Calculated properties

We ran r2SCAN on Lu3InO6 in R-3 and found that its m_e* is 0.41 m0.

When PtGa4 in Im-3m, cubic is calculated with r2SCAN, the net spin moment is 0.00 μB/atom.

When ordered In0.75Ga0.25N in P-43m, cubic is calculated with r2SCAN, the net spin moment is 0.00 μB/atom.

When SbSeBr in Pnma is calculated with r2SCAN, the m_e* is 0.44 m0.

We ran r2SCAN on magnesium orthostannate in Pbam, orthorhombic and found that its net spin moment is 0.00 μB/atom.

When YZrTaO6 in Cc is calculated with r2SCAN (remark: or more), the effective hole mass m_h* along the direction of largest mass is 50 m0.

When SbPTe3 in R3m, rhombohedral is calculated with r2SCAN+rVV10, the net spin moment is 0.00 μB/atom.

When Bi3OTe2 in P-3m1, trigonal is calculated with r2SCAN+rVV10, the mass density is 8.51 g/cm^3, the E_hull (compound itself excluded from the hull) is 198 meV/atom, the atomisation energy per atom is 2.93 eV atom⁻¹ and the electronic DOS g(E_F) is 0.08 per eV per atom.

When Mg3BeAl3Si2 in P-62m, hexagonal is calculated with r2SCAN, the mass density is 2.42 g/cm^3, the E_hull (compound itself excluded from the hull) is 73 meV/atom, the atomisation energy per atom is 3.26 eV atom⁻¹ and the electronic DOS g(E_F) is 0.22 per eV per atom.

When TbMnO3 in Cmcm is calculated with r2SCAN (remark: 4f moments left out; the magnetic order is undecided), the net spin moment is 0.80 μB/atom.

When PdSiSe in P2_13, cubic is calculated with r2SCAN+rVV10, the static k value is 31.0.

We ran r2SCAN+rVV10 on CaMgBiAs in I4/mmm, tetragonal and found that its intermediate-to-maximum principal plasma frequency ratio is 1.